Calculated properties

crystal; symmetry; case; method; remark; result
PrIrSi; P4/nmm, No. 129; -; GGA-PBEsol; without LO-TO splitting; top zone-centre optical mode 365 cm^-1
In2Al2P3As; Cmm2, No. 35; -; LDA; -; V/N 22.9 Å³/atom
Mg4Hg3S6Se; R3m, No. 160; P = 1 GPa; r²SCAN; -; lowest ω_opt(Γ) (< 0 if imaginary) 13.26 cm^-1
Sc2WB6; P6/mmm; -; GGA-PBEsol; -; V/N 9.1 Å³/atom
SrGa2Se2Te2; Cccm; on the lattice of BaGa2Se2Te2; PBE0; -; calculated Eg^dir 2.670 eV
SrCd2O3; P-3m1, No. 164; -; LDA; -; ΔEf -1.84 eV/atom
La3YTeSe3At4; Cm, No. 8; -; r2SCAN+D3(BJ); -; ΔEf -1.94 eV/atom
Ba2BiSbO6; R-3; -1% biaxial strain in the (0001) plane; r²SCAN; without LO-TO splitting; top zone-centre optical mode 698 cm^-1
Ta4AuC2P; P-6m2, No. 187; -; r²SCAN; -; V/N 14.1 Å³/atom
L12 Pt3Ag; Pm-3m; +0.8% uniaxial strain along [001]; v2-sregTM; doubtful; electronic DOS in a window of about ±0.2 eV centered on the Fermi energy 0.920 states/eV per atom
KRbMg3GeP4; P2; +2.4% uniaxial strain along [001], other dimensions held; r²SCAN; -; lowest ω_opt(Γ) (< 0 if imaginary) 46.81 cm^-1
ScCu2InO4; P-3m1, No. 164; -; r²SCAN; -; ΔEf -1.96 eV/atom
Ba2CuNiO4; C2/m, No. 12; -3% equibiaxial strain in (001), other strain components zero; r²SCAN; -; lowest ω_opt(Γ) (< 0 if imaginary) 60.95 cm^-1
KCdP; P63/mmc, No. 194; -; r²SCAN; -; hole effective mass (harmonic mean over directions) 0.140 m_e
AgCr2BiCl8; I422, No. 97; -; HSE06; "not the ground state; without LO-TO splitting"; top zone-centre optical mode 301 cm^-1
Pb2SiS4 (lead thiosilicate); Ama2, No. 40; -; HSE06; -; calculated Eg^dir 2.626 eV
Ca2CdTeO6; R3, No. 146; -; GGA-PBEsol; -; "elastic stiffness constant C33 128.7 GPa; elastic stiffness constant C44 39.45 GPa; ν (Hill average) 0.334; isotropic aggregate VP 5.708 km s⁻¹; transverse elastic wave velocity in the polycrystal 2.849 km s⁻¹; Debye characteristic temperature from elastic data 403.1 K"
Sb4Se3; Pnma, No. 62; P = 1 GPa; rVV10; -; lowest ω_opt(Γ) (< 0 if imaginary) 20.24 cm^-1
AlGaSi2O6; P31m, No. 157; -; PBEsol+D3(BJ); -; "direction-averaged optical dielectric constant 3.343; direction-averaged n(0) 1.828; refractive index difference ne − no 0.033"
Ga2TeSSe; Cc, No. 9; -; r²SCAN; -; "hole effective mass (harmonic mean over directions) 0.503 m_e; Γ-point frequency of the computational cell's topmost phonon branch 353.4 cm^-1"
HgTl2Cl2; I4/mmm; -; GLLB-SC; -; calculated energy band gap 4.33 eV
ScInAl2N4; P2/m, No. 10; +2% (001) biaxial strain; M06; -; calculated energy band gap 3.70 eV
CN6O; Pnma; at 2 GPa; HSE06+D3(BJ); -; calculated energy band gap 4.93 eV
Sn2SSeTe2; Pm, No. 6; -; rVV10; doubtful: it relaxed to a cell whose proportions differ from the given one's by over 8%; ΔEf -0.19 eV/atom